Calculated properties

| formula | space group | theory | mean atomic volume [A^3/atom] |
|---|---|---|---|
| Fe3Pd3Pt2 | #47 | r2SCAN meta-GGA | 14.2 |